tetragonal GaRu₂Hf [#123] by HSE06 hybrid DFT => density of electronic states g(E) within roughly 0.2 eV on either side of the Fermi level 0.365 states/eV per atom, mean Fermi velocity ⟨v_F⟩ 6.154 10⁵ m/s
tetragonal Al₂PtIr₂FeTi₂ [#115] by HSEsol => density of electronic states g(E) within roughly 0.2 eV on either side of the Fermi level 0.189 states/eV per atom, degree of spin polarisation around E_F 42.18 %, max. atomic spin moment m_s 1.261 Bohr magnetons
tetragonal Ru₃Ti₅ [#123] by DFT (PBEsol) => density of electronic states g(E) within roughly 0.2 eV on either side of the Fermi level 0.700 states/eV per atom, Hill shear modulus 97.10 GPa, polycrystalline Young's modulus (Hill) 249.2 GPa, elastic stiffness c11 376.4 GPa, elastic stiffness c12 102.0 GPa, elastic stiffness c13 115.5 GPa
hexagonal ordered Ta₂Ga₀.₅In₀.₅C [#187], at the lattice parameters of Ta₄GaAlC₂ by SOGGA => density of electronic states g(E) within roughly 0.2 eV on either side of the Fermi level 0.370 states/eV per atom
D019 Ir₃Mo, +2.4% (112̄0) biaxial strain by HSE06 hybrid DFT => density of electronic states g(E) within roughly 0.2 eV on either side of the Fermi level 0.445 states/eV per atom, ΔE vs. the undeformed cell 39.73 meV atom⁻¹, average in-plane normal stress (+ tensile, − compressive) 17.88 GPa
tetragonal PdIr₂Si₂ [#127] by r2SCAN meta-GGA => density of electronic states g(E) within roughly 0.2 eV on either side of the Fermi level 0.318 states/eV per atom
tetragonal CuSc₂Si₂ [#127], at the lattice parameters of Sc₂AgSi₂ by SCAN => density of electronic states g(E) within roughly 0.2 eV on either side of the Fermi level 0.472 states/eV per atom
tetragonal CoYSi [#129] by revTPSS => density of electronic states g(E) within roughly 0.2 eV on either side of the Fermi level 0.845 states/eV per atom, degree of spin polarisation around E_F 8.33 %, max. atomic spin moment m_s 0.052 Bohr magnetons
TiW2CN2 [P3m1] by mBEEF (remark: doubtful: the cells may be in different spin or electronic states, so their differences needn't come from the stated change) => density of electronic states g(E) within roughly 0.2 eV on either side of the Fermi level 0.364 states/eV per atom
monoclinic Al₂Ti [#11], at the lattice parameters of NiAl₂ by HSE06 hybrid DFT => density of electronic states g(E) within roughly 0.2 eV on either side of the Fermi level 0.551 states/eV per atom
HfZrN2 [R-3m] by r2SCAN meta-GGA => density of electronic states g(E) within roughly 0.2 eV on either side of the Fermi level 0.310 states/eV per atom, mean Fermi velocity ⟨v_F⟩ 8.580 10⁵ m/s, direction-averaged Drude plasma frequency 7.893 eV, Drude plasma frequency for light polarized in the basal plane 8.237 eV, c-axis Drude plasma frequency 7.157 eV, ρ × λ (directional average) 7.802 10⁻¹⁶ Ω m²
trigonal InAu₂PdSb [#156], at the lattice parameters of PdNi₂InSb by HSE06 hybrid DFT => density of electronic states g(E) within roughly 0.2 eV on either side of the Fermi level 0.194 states/eV per atom
cubic Ag₃Ge [#221] by HSE12s => density of electronic states g(E) within roughly 0.2 eV on either side of the Fermi level 0.277 states/eV per atom, mean Fermi velocity ⟨v_F⟩ 12.51 10⁵ m/s
rhombohedral Co₃Sr₂Ge [#166] by DFT (PBEsol) => density of electronic states g(E) within roughly 0.2 eV on either side of the Fermi level 1.199 states/eV per atom, degree of spin polarisation around E_F -55.93 %, Hill shear modulus 25.84 GPa, polycrystalline Young's modulus (Hill) 69.89 GPa, elastic stiffness c11 140.9 GPa, elastic stiffness c12 71.42 GPa
tetragonal Ga₃Ru₂ [#139], +1.5% strain along the [100] axis, no transverse cell relaxation by r²SCAN+D3(BJ)-ATM+SOC => density of electronic states g(E) within roughly 0.2 eV on either side of the Fermi level 0.345 states/eV per atom, ΔE vs. the undeformed cell 3.036 meV atom⁻¹, uniaxial stress σ (positive in tension) 4.598 GPa
YNiB2 [Amm2], +2.25% uniaxial strain along [100] by SCAN+rVV10 => density of electronic states g(E) within roughly 0.2 eV on either side of the Fermi level 0.548 states/eV per atom, mean Fermi velocity ⟨v_F⟩ 2.883 10⁵ m/s, ΔE vs. the undeformed cell 3.766 meV atom⁻¹, uniaxial stress σ (positive in tension) 3.749 GPa
hexagonal Mg₂Ti [#191] by r2SCAN meta-GGA (remark: doubtful: a missing or small moment may come from starting with too little spin, or none) => density of electronic states g(E) within roughly 0.2 eV on either side of the Fermi level 1.274 states/eV per atom, mean Fermi velocity ⟨v_F⟩ 2.401 10⁵ m/s, direction-averaged Drude plasma frequency 3.487 eV, Drude plasma frequency for light polarized in the basal plane 2.880 eV, c-axis Drude plasma frequency 4.460 eV, ρ × λ (directional average) 9.853 10⁻¹⁶ Ω m²
rhombohedral W₃Ti₂ [#166], +2% (0001) biaxial strain by DFT (PBEsol) => density of electronic states g(E) within roughly 0.2 eV on either side of the Fermi level 1.177 states/eV per atom, ΔE vs. the undeformed cell 12.69 meV atom⁻¹, average in-plane normal stress (+ tensile, − compressive) 6.390 GPa
HfIrCu [Cmcm] by DFT (PBEsol) => density of electronic states g(E) within roughly 0.2 eV on either side of the Fermi level 0.574 states/eV per atom, Hill shear modulus 72.96 GPa, polycrystalline Young's modulus (Hill) 195.3 GPa, Poisson's ratio from the Hill-averaged bulk and shear moduli 0.338, isotropic aggregate V_P 4.431 km/s, polycrystalline shear wave velocity 2.190 km/s
tetragonal ordered Hf₀.₇₅Zr₀.₂₅C [#123] by HSE06 hybrid DFT => density of electronic states g(E) within roughly 0.2 eV on either side of the Fermi level 0.081 states/eV per atom
OsB2 [P63/mmc] by r2SCAN meta-GGA => density of electronic states g(E) within roughly 0.2 eV on either side of the Fermi level 0.313 states/eV per atom, direction-averaged Drude plasma frequency 3.754 eV, Drude plasma frequency for light polarized in the basal plane 3.078 eV, c-axis Drude plasma frequency 4.830 eV, ρ × λ (directional average) 15.71 10⁻¹⁶ Ω m², resistivity–mean free path product in the basal plane 20.24 10⁻¹⁶ Ω m²
trigonal VSnSe₂Te₂ [#156] by DFT-LDA => density of electronic states g(E) within roughly 0.2 eV on either side of the Fermi level 0.618 states/eV per atom, degree of spin polarisation around E_F -17.77 %, max. atomic spin moment m_s 0.719 Bohr magnetons
tetragonal CoTi₄Si [#97] by LAK => density of electronic states g(E) within roughly 0.2 eV on either side of the Fermi level 1.257 states/eV per atom
trigonal MoTiSSe₃ [#156] by DFT-LDA => density of electronic states g(E) within roughly 0.2 eV on either side of the Fermi level 0.309 states/eV per atom, Hill shear modulus 26.75 GPa, polycrystalline Young's modulus (Hill) 68.57 GPa, elastic stiffness c11 167.7 GPa, elastic stiffness c12 52.45 GPa, elastic stiffness c13 17.26 GPa